DFT results

| compound | functional | remark | result |
|---|---|---|---|
| crystalline Rh3Mo in contact with a-Al2O3 | DFT (r2SCAN) | a learned potential made the glass; this method failed its lab check | effective work function 4.950 eV |
| Re3Ir in contact with a-Al2O3 | DFT (r2SCAN) | a learned potential made the glass; this method failed a lab check: effective work function on HfO₂ | effective work function 4.421 eV |
| crystalline W3YN4 in contact with a-HfO2, with 4.5 interfacial O atoms per nm² | DFT (r2SCAN) | a learned potential made the glass; this method failed its lab check | effective work function 4.320 eV |
| crystalline MoTiC2 in contact with a-HfSiO4, with 2 interfacial O atoms per nm² | DFT (r2SCAN) | a learned potential made the glass; this method failed its lab check | effective work function 5.596 eV |
| crystalline HfWN2 in contact with a-HfSiO4 | DFT (r2SCAN) | a learned potential made the glass; this method failed its lab check | effective work function 4.673 eV |
| crystalline WYC2 in contact with a-ZrO2 | DFT (r2SCAN) | a learned potential made the glass; this method failed its lab check | effective work function 3.721 eV |
| crystalline TaVN2 on amorphous Al2O3 with 7 O/nm² between them | DFT (r2SCAN) | a learned potential made the glass; this method failed its lab check | effective work function 5.826 eV |
| largely disordered Y3Al in contact with a-HfO2, with 4.5 interfacial O atoms per nm² | DFT (r2SCAN) | a learned potential made the glass; this method failed its lab check | effective work function 3.340 eV |
| crystalline Mo3Nb in contact with a-HfO2, with 2 interfacial O atoms per nm² | DFT (r2SCAN) | a learned potential made the glass; this method failed its lab check | effective work function 4.093 eV |
| Hf3Pd in contact with a-ZrO2 | DFT (r2SCAN) | a learned potential made the glass; this method failed a lab check: effective work function on HfO₂ | effective work function 3.721 eV |
| Mn3Si in contact with a-Al2O3 | DFT (r2SCAN) | a learned potential made the glass; this method failed a lab check: effective work function on HfO₂ | effective work function 4.183 eV |
| crystalline HfN in contact with a-HfO2, with 7 interfacial O atoms per nm² | DFT (r2SCAN) | a learned potential made the glass; this method failed its lab check | effective work function 4.080 eV |
| crystalline Au3Cu on amorphous Al2O3 with 7 O/nm² between them | DFT (r2SCAN) | a learned potential made the glass; this method failed its lab check | effective work function 6.738 eV |
| Ru3Ga in contact with a-HfO2 | DFT (r2SCAN) | a learned potential made the glass; this method failed a lab check: effective work function on HfO₂ | effective work function 4.322 eV |
| InRu in contact with a-HfSiO4 | DFT (r2SCAN) | a learned potential made the glass; this method failed a lab check: effective work function on HfO₂ | effective work function 4.172 eV |
| crystalline CuRu in contact with a-HfO2, with 4.5 interfacial O atoms per nm² | DFT (r2SCAN) | a learned potential made the glass; this method failed its lab check | effective work function 5.303 eV |
| Y3Os on amorphous ZrO2 | DFT (r2SCAN) | a learned potential made the glass; this method failed a lab check: effective work function on HfO₂ | effective work function 3.537 eV |
| crystalline Nb3VN4 on amorphous ZrO2 with 2 O/nm² between them | DFT (r2SCAN) | a learned potential made the glass; this method failed its lab check | effective work function 4.276 eV |
| crystalline W3TaC4 on amorphous HfO2 with 7 O/nm² between them | DFT (r2SCAN) | a learned potential made the glass; this method failed its lab check | effective work function 4.350 eV |
| crystalline HfTiN2 in contact with a-ZrO2, with 4.5 interfacial O atoms per nm² | DFT (r2SCAN) | a learned potential made the glass; this method failed its lab check | effective work function 4.640 eV |
| crystalline Hf3MoC4 on amorphous HfO2 with 4.5 O/nm² between them | DFT (r2SCAN) | a learned potential made the glass; this method failed its lab check | effective work function 3.773 eV |
| crystalline W3TaC4 in contact with a-Al2O3, with 4.5 interfacial O atoms per nm² | DFT (r2SCAN) | a learned potential made the glass; this method failed its lab check | effective work function 4.426 eV |
| crystalline Pt3Nb in contact with a-ZrO2, with 7 interfacial O atoms per nm² | DFT (r2SCAN) | a learned potential made the glass; this method failed its lab check | effective work function 5.176 eV |
| crystalline MoPt in contact with a-Al2O3, with 2 interfacial O atoms per nm² | DFT (r2SCAN) | a learned potential made the glass; this method failed its lab check | effective work function 4.998 eV |
| largely disordered Mg3Mo in contact with a-Al2O3 | DFT (r2SCAN) | a learned potential made the glass; this method failed its lab check | effective work function 3.580 eV |
| crystalline Al3Ta on amorphous HfO2 with 4.5 O/nm² between them | DFT (r2SCAN) | a learned potential made the glass; this method failed its lab check | effective work function 3.687 eV |
| crystalline Pd3Zr on amorphous HfO2 | DFT (r2SCAN) | a learned potential made the glass; this method failed its lab check | effective work function 4.170 eV |
| crystalline TiVN2 in contact with a-Al2O3, with 4.5 interfacial O atoms per nm² | DFT (r2SCAN) | a learned potential made the glass; this method failed its lab check | effective work function 5.502 eV |
| crystalline Nb3HfN4 in contact with a-Al2O3, with 2 interfacial O atoms per nm² | DFT (r2SCAN) | a learned potential made the glass; this method failed its lab check | effective work function 4.418 eV |
| largely disordered Hf3Pt in contact with a-Al2O3, with 7 interfacial O atoms per nm² | DFT (r2SCAN) | a learned potential made the glass; this method failed its lab check | effective work function 3.288 eV |
| Ca3Ta on amorphous SiO2 | DFT (r2SCAN) | a learned potential made the glass | effective work function 2.964 eV; work function of the parted electrode 2.671 eV |
| largely disordered TcY on amorphous ZrO2 with 2 O/nm² between them | DFT (r2SCAN) | a learned potential made the glass; this method failed its lab check | effective work function 3.434 eV |